Computed values

At the r2SCAN+rVV10 level, the reaction O-[C5H10F3Si]* + MoCl5 → O-MoCl4* + [C5H10F3Si]Cl at a full inhibitor layer of (dimethylamino)dimethyl(3,3,3-trifluoropropyl)silane (bound by SiMe2(C2H4CF3)(NMe2) + H* → SiC5H10F3* + C2H7N; 1.8 per nm²) on a-Al2O3 with a surface OH coverage of 7.2 per nm² (surface cell area 1.11 nm²) (remark: not checked against measurements; one patch of a glass that a learned potential made; other bonds change too; the slab has a lower form) shows an energy of the adsorbed products relative to the separated reactants of -1.05 eV and a ΔE_r for non-interacting reactants going to non-interacting products of -1.05 eV.